1. lutetium copper oxide (LuCu2O4) (I41/a), neutral antisite copper on the lutetium sublattice (CuLu), vs. pure elements, 28 atoms/cell: r2SCAN meta-GGA formation energy 9.5 eV
2. barium gold zinc germanide (BaAuZn2Ge) (I4mm), neutral missing zinc atom (VZn), vs. pure elements, 25 atoms/cell: HSE06 hybrid DFT (remark: doubtful: it includes the strain energy of another functional's geometry) formation energy 0.9 eV
3. magnesium ruthenium arsenide (MgRu6As4) (P-6m2), neutral antisite magnesium on the arsenic sublattice (MgAs) (6-fold site), vs. pure elements, 33 atoms/cell: PET-OMAD-S (machine-learned potential) formation energy 2.5 eV
4. Ga7P3As3Sb (Cm), neutral antisite phosphorus on the arsenic sublattice (PAs) (site 2 of 3), vs. pure elements, 42 atoms/cell: r2SCAN meta-GGA formation energy -0.1 eV